crystal	space group	case	functional	volume [Å³ per atom]
C13H7CdNO5	P-1	-	r2SCAN+rVV10	9.9
Ti3Al0.75In0.25C	Pm-3m	random mixed crystal	r2SCAN	14.6
Mn2O(BO3)	P21/c	-	r2SCAN+U	10.3
Al10MgO16	R3m	-	r2SCAN	9.3